Calculated properties

densified amorphous SiO2, reaction Si-O + H2 → Si-H + H-O of one molecule with one Si-O bond, at one 1.62 Å bond picked as typical, with the attacked Si bonded to 4 O, and the leaving O to 2 Si at an angle of 137° to the bond, at the transition state by r2SCAN+rVV10 (remark: the glass is a bond-switching model) → imaginary frequency (rest of the glass fixed) 930 1/cm, leaving-group distance d(Si–O_lg) at the attacked Si 1.80 Å, separation between the Si under attack and the incoming molecule's attacking H 1.62 Å, H(attacking)–H(transferred) distance 1.23 Å, internuclear distance r from the migrating H to the leaving-group O 1.08 Å
gas-phase abstraction Co(EtCp)2 + OH → Co(cyclo[C(CH2CH2)CHCHCHCH])(EtCp) + H2O by PW6B95-D3(BJ)//ωB97X-D3(BJ) (remark: the same calculation in ωB97M-V missed its lab check on activation energies) → enthalpy of activation at 298 K (triplet pathway, from separated reactants) -12.4 kJ mol⁻¹
Ga at the Si site near the Si3N4-on-Al0.25Ga0.75N polar-face interfaces, 5.6 Å on the a-Si3N4 side of interface 1, Al0.25Ga0.75N(0001) metal face, site bonded to 4 N atoms by HSE (remark: one site in one model; includes a wider rearrangement of the stack; involves a charge at which the stack's own anions bond to each other; this method missed its lab check) → E(+1/0) − E_V, with E_V of Al0.25Ga0.75N 1.46 eV, (+1/0) charge transition level below the CBM of Al0.25Ga0.75N 2.26 eV, thermodynamic transition level ε(+1/0) relative to the valence band maximum of amorphous Si3N4 0.95 eV, conduction band minimum of amorphous Si3N4 minus the (+1/0) charge transition level 3.50 eV
CaF2 (111) surface, reaction Ca(C2H5)2* → Ca vacancy + Ca(C2H5)2(g) at a top Ca atom (originally bonded to 7 F), 1.52 nm^2 surface supercell by r2SCAN+rVV10 (remark: not checked against measurements) → energy required for desorption of the etch product 5.66 eV
step H2O* → OH* + H* on TMM-precovered Ru(10-15) (2.2 TMM/nm²), 1.35 nm² cell, tmm: trimethylenemethane by harmonic transition-state theory on RPBE//rev-vdW-DF2 (remark: the layer rearranges into a lower form than its reference; the layer has a lower arrangement that the search missed; counts from the reactant's rearranged layer; the search may have missed a lower arrangement of the layer) → log10 of the forward rate constant in s⁻¹ at 200 °C 6.4, log10 of the forward rate constant in s⁻¹ at 300 °C 7.5, log10 of the forward rate constant in s⁻¹ at 400 °C 8.3
h-BN in P63/mmc, Mg_B, N↑ − N↓ equivalent to 1 μB at q = 0 and 0 μB at q = -1 by HISS (remark: it has rearranged away from the named sites; this method missed its lab check) → charge-state transition level (-1/0) referenced to the VBM 2.21 eV, charge-state transition level (-1/0) under the CBM 4.04 eV
bare C54-phase TiSi2(001), O atom (bonded to Si and Ti of the surface) of reacted Co(CO)3(NO) (split into C3CoO3 (on Si and Ti), N (on Si and Ti) and O (on Si and Ti)), surface concentration Γ = 0.64 nm⁻² by r2SCAN on r2SCAN+rVV10 geometries (remark: the thin slab distorts; the surface is metastable, as it has a lower form; other products may be lower) → Bader charge on O in the ground state -1.40 e, Bader atomic charge q(O) in the core-hole final state, hole charge counted -0.89 e, Bader electron gain ΔN of the adsorbate in response to core ionization (overestimates the transferred charge) 0.54
Si DB backed by three Si atoms near the Si(001)/SiO2 interface, interface model 3, 0.8 Å into the Si from interface 2, total charge 0, reaction: Si• + NH3 → Si-NH2 + H by r2SCAN+rVV10 (remark: one path at one site in one model; the bonds that change differ from those named; the released atom ends up bonded, not free; not checked against measurements) → saddle-point energy relative to the neutral dangling bond and NH3 at infinite separation 0.93 eV
amorphous Zr2Al2O7 with one added Co atom, charge state +2, E_F at midgap, averaged over the lowest-energy site of each cell by r2SCAN+rVV10 on r2SCAN geometries (remark: not checked against measurements; a learned potential made the glass) → incorporation energy with respect to bulk Co 0.60 eV, E_sol vs. isolated Co atom -4.30 eV
aqueous Si-N bond scission in Si(OSiH3)(NH2)2-NHSiH3, a silicon oxynitride cluster, by HF in the presence of HCl, reactants plus 3 explicit H2O, preformed etchant complex conc. 1 M, associative mechanism by PBE0-D3(BJ)/SMD//B3LYP-D4 (remark: this method missed its lab check; the change with temperature is unreliable; probably overstates the barrier, as another protonated group would leave first; ωB97M-V's Si-N barriers are far below those from measured etch rates) → log10 of the pseudo-first-order Eyring rate constant per bond in s⁻¹ at 80 °C and 1 mol/L preassociated etchant 7.8
polar orthorhombic (Pca21) HfO2 with Tb on 12.5% of the cation sites and compensating vacancies on 3.12% of the O sites, stress-free, single Hf28Tb4O62 special quasirandom structure, collective polarization reversal through the Pbcm intermediate with oxygen crossing the cation planes by GGA-PBEsol (remark: not checked against measurements) → polarization switching barrier 175.2 meV per formula unit, total energy change on polarization reversal with the dopant configuration frozen 23.1 meV per formula unit, switched charge density along c divided by two (P_s) 69.5 μC/cm2
the reaction MoH2Cp2(g) + 2 SiH3CH3(g) → MoSi2(s) + CpH(g) + 7/2 C2H2(g) + 11/2 H2(g) by ωB97M(2) with measured sublimation enthalpies and rev-vdW-DF2's formation energy of the solid (remark: the same calculation in ωB97M-V missed its lab check) → reaction enthalpy at 298 K 6.84 eV